* InMo6Se4S4 [P1]: DFT (r2SCAN) electrons per atom (filled shells, In 5s) 1.2, band centre from the Fermi level (filled shells, In 5s) -5.34 eV, electrons per atom (filled shells, In 5p) 1.4, electrons per atom (filled shells, Mo 4d) 5.2, band centre from the Fermi level (filled shells, Mo 4d) -2.51 eV, electrons per atom (filled shells, Se 4p) 4.4
* Cs2SiH4F2 [C2/m]: DFT (r2SCAN) electrons per atom (filled shells, Cs 5p) 6.0, band centre from the valence band top (filled shells, Cs 5p) -7.92 eV, electrons per atom (filled shells, Si 3p) 2.0, band centre from the valence band top (filled shells, Si 3p) -4.06 eV, electrons per atom (filled shells, H 1s) 1.3, band centre from the valence band top (filled shells, H 1s) -2.45 eV
* Hg2TeS [R3m]: r²SCAN+rVV10 electrons per atom (filled shells, S 3p) 5.0, band centre from the Fermi level (filled shells, S 3p) -3.34 eV
* VK2Br4 [Cmmm]: r²SCAN+U+rVV10 electrons per atom (filled shells, K 3p) 6.0, band centre from the valence band top (filled shells, K 3p) -13.30 eV, electrons per atom (filled shells, V 3d) 3.6, band centre from the valence band top (filled shells, V 3d) -0.79 eV, electrons per atom (filled shells, Br 4p) 5.6, band centre from the valence band top (filled shells, Br 4p) -2.70 eV
* PdFe2KI8 [P-1]: r²SCAN+U+rVV10 electrons per atom (filled shells, K 3p) 6.0, band centre from the valence band top (filled shells, K 3p) -13.33 eV, electrons per atom (filled shells, Fe 3d) 6.3, band centre from the valence band top (filled shells, Fe 3d) -4.32 eV, electrons per atom (filled shells, Pd 4d) 8.9, band centre from the valence band top (filled shells, Pd 4d) -3.02 eV
* BiPd6Se [R-3m]: DFT (r2SCAN) electrons per atom (filled shells, Pd 4d) 9.4, band centre from the Fermi level (filled shells, Pd 4d) -2.53 eV, electrons per atom (filled shells, Bi 6s) 1.7, band centre from the Fermi level (filled shells, Bi 6s) -11.12 eV, electrons per atom (filled shells, Bi 6p) 3.0, band centre from the Fermi level (filled shells, Bi 6p) -4.17 eV
* Cr3NiSb4 [P-3m1]: DFT (r2SCAN) electrons per atom (filled shells, Sb 5p) 3.6, band centre from the Fermi level (filled shells, Sb 5p) -3.37 eV
* Au5Ba2Si2 [P4/mmm]: DFT (r2SCAN) electrons per atom (filled shells, Ba 5p) 6.0, band centre from the Fermi level (filled shells, Ba 5p) -14.30 eV, electrons per atom (filled shells, Au 5d) 9.7, band centre from the Fermi level (filled shells, Au 5d) -4.93 eV, electrons per atom (filled shells, Si 3p) 3.5, band centre from the Fermi level (filled shells, Si 3p) -3.62 eV
* MnTi3V2(PO4)6 [R3]: r²SCAN+U electrons per atom (filled shells, Mn 3d) 5.2, band centre from the valence band top (filled shells, Mn 3d) -2.08 eV, electrons per atom (filled shells, Ti 3d) 1.9, band centre from the valence band top (filled shells, Ti 3d) -6.18 eV, electrons per atom (filled shells, V 3d) 3.4, band centre from the valence band top (filled shells, V 3d) -0.90 eV
* EuPS3 [P21/c]: DFT (r2SCAN) electrons per atom (filled shells, Eu 5d) 1.2, electrons per atom (filled shells, Eu 4f) 7.0, band centre from the valence band top (filled shells, Eu 4f) -0.08 eV, electrons per atom (filled shells, P 3p) 2.9, electrons per atom (filled shells, S 3p) 4.5, band centre from the valence band top (filled shells, S 3p) -4.40 eV
* Bi4In15Mg [P4/mmm]: r²SCAN+rVV10 electrons per atom (filled shells, Bi 6p) 3.1, band centre from the Fermi level (filled shells, Bi 6p) -2.73 eV
* CrB-type strontium monogermanide [Cmcm]: DFT (r2SCAN) electrons per atom (filled shells, Ge 4s) 1.6, band centre from the Fermi level (filled shells, Ge 4s) -8.47 eV, electrons per atom (filled shells, Ge 4p) 3.5, band centre from the Fermi level (filled shells, Ge 4p) -2.36 eV
* Ni3YLa [Cmcm]: DFT (r2SCAN) electrons per atom (filled shells, La 5d) 2.3, band centre from the Fermi level (filled shells, La 5d) -2.52 eV, electrons per atom (filled shells, La 4f) 0.2, band centre from the Fermi level (filled shells, La 4f) -1.91 eV, electrons per atom (filled shells, Y 4d) 2.1, band centre from the Fermi level (filled shells, Y 4d) -2.07 eV
* ZrHgK2I6 [R3]: r²SCAN+rVV10 electrons per atom (filled shells, K 3p) 6.0, band centre from the valence band top (filled shells, K 3p) -13.95 eV, electrons per atom (filled shells, Hg 5d) 10, band centre from the valence band top (filled shells, Hg 5d) -4.95 eV, electrons per atom (filled shells, Zr 4d) 2.6, electrons per atom (filled shells, I 5p) 5.4
* AgBi3O6 [Cmc21]: DFT (r2SCAN) electrons per atom (filled shells, O 2p) 5.0, band centre from the Fermi level (filled shells, O 2p) -3.19 eV
* GaZn2Ir4Ti [P4/mmm]: DFT (r2SCAN) electrons per atom (filled shells, Ga 4s) 1.2, band centre from the Fermi level (filled shells, Ga 4s) -8.05 eV, electrons per atom (filled shells, Ga 4p) 2.6, band centre from the Fermi level (filled shells, Ga 4p) -4.74 eV